one additional Na atom in an H-free amorphous SiOC network with 9% C, charge state +1, averaged over cells by r²SCAN+rVV10 on r²SCAN geometries (remark: not checked against measurements; the glass is a bond-switching model) -> Em (10 Å, from lowest-energy site) 0.63 eV
added Cs atom in organosilicate glass (SiCOH), methyl-to-silicon ratio 2:3, charge state +1, averaged over cells by r²SCAN (remark: not checked against measurements; the glass is a bond-switching model) -> Em (10 Å, from lowest-energy site) 0.90 eV
extra Al atom in organosilicate glass (SiCOH) with one methyl group to three Si, charge state 0, averaged over cells by HSE06 on r²SCAN geometries (remark: not checked against measurements; the glass is a bond-switching model; a lower path may be missing) -> Em (10 Å, from lowest-energy site) 2.34 eV
amorphous Al₃O₃N with one added Ru atom, charge state +1, averaged over cells by r²SCAN (remark: not checked against measurements; a learned potential made the glass; an electronic state is unsure) -> Em (10 Å, from lowest-energy site) 2.70 eV
an extra Ru atom in amorphous MgSiO3, charge 0, mean over cells by HSE06 on r²SCAN geometries (remark: not checked against measurements; a learned potential made the glass; a lower path may be missing) -> Em (10 Å, from lowest-energy site) 1.88 eV
an extra Al atom in organosilicate glass (SiCOH) with two methyl groups to three Si, charge +1, mean over cells by DD-PBE0 on r²SCAN geometries (remark: not checked against measurements; the glass is a bond-switching model; an electronic state is unsure; a lower path may be missing) -> Em (10 Å, from lowest-energy site) 3.86 eV
amorphous Nb₂O₅ with one added K atom, charge state +1, averaged over cells by r²SCAN (remark: not checked against measurements; a learned potential made the glass) -> Em (10 Å, from lowest-energy site) 2.44 eV
amorphous Sc₂O₃ with one added Cu atom, charge state 0, averaged over cells by r²SCAN+rVV10 on r²SCAN geometries (remark: not checked against measurements; a learned potential made the glass; charge or spin leaves the guest in some cells) -> Em (10 Å, from lowest-energy site) 1.33 eV
interstitial Mg in PSG, P/Si = 0.125, charge state 0, averaged over cells by DD-PBE0 on r²SCAN geometries (remark: not checked against measurements; the glass is a bond-switching model; a lower path may be missing) -> Em (10 Å, from lowest-energy site) 3.21 eV
an extra Ru atom in amorphous Al2SiO5, charge 0, mean over cells by HSE06 on r²SCAN geometries (remark: not checked against measurements; a learned potential made the glass; an electronic state is unsure) -> Em (10 Å, from lowest-energy site) 2.91 eV
an extra La atom in hydrogenated amorphous silicon nitride (SiN:H) with 20% H, charge +1, mean over cells by HSE06 on r²SCAN geometries (remark: not checked against measurements; the glass is a bond-switching model; a lower path may be missing; the guest binds to a flaw of the glass in some cells) -> Em (10 Å, from lowest-energy site) 5.34 eV
interstitial Na atom in amorphous hydrogenated silicon carbonitride, a-SiCN:H, containing 21 at.% H, charge state +1, averaged over cells by r²SCAN (remark: not checked against measurements; the glass is a bond-switching model; the guest binds to a flaw of the glass in some cells) -> Em (10 Å, from lowest-energy site) 1.65 eV
an extra Mo atom in amorphous HfSiO4, charge 0, mean over cells by PBEsol on r²SCAN geometries (remark: not checked against measurements; a learned potential made the glass; charge or spin leaves the guest in some cells; an electronic state is unsure) -> Em (10 Å, from lowest-energy site) 2.01 eV
amorphous InGaZnO₄ with one added Sb atom, charge state +5, averaged over cells by r²SCAN (remark: not checked against measurements; a learned potential made the glass; a saddle is unconfirmed; a lower path may be missing) -> Em (10 Å, from lowest-energy site) 5.57 eV
amorphous Si₃N₄ with one added Y atom, charge state +1, averaged over cells by HSE06 on r²SCAN geometries (remark: not checked against measurements; a learned potential made the glass; the guest binds to a flaw of the glass in some cells; a lower path may be missing) -> Em (10 Å, from lowest-energy site) 5.75 eV
amorphous Si₄O₅N₂ with one added Zn atom, charge state 0, averaged over cells by DD-PBE0 on r²SCAN geometries (remark: not checked against measurements; a learned potential made the glass) -> Em (10 Å, from lowest-energy site) 2.41 eV